First-principles data

crystal  system  method  remark  result
clean Cu(100)  ordered monolayer of the phosphonic acid C11H25O3P (R-PO(OH)2 → RPO3H* + ½ H2, R = undecyl), Γ = 4.51 molecules nm⁻², 2/cell  rev-vdW-DF2  -  number of gauche bonds in the tails 0 per cell; mean number of bonds to the surface 2.5 per molecule; mean bond length from the molecule's O to the surface's Cu 2.06 Å
bare W(110)  ordered monolayer of the thiol C2H6S (R-SH → RS* + ½ H2, R = ethyl), 3.54 molecules per nm², 1 per cell  r2SCAN+rVV10 on rev-vdW-DF2 geometries  not checked against measurements  reaction energy per molecule (from the uncoated surface and the gas, negative if favourable) -2.72 eV; work function of the uncoated surface 5.01 eV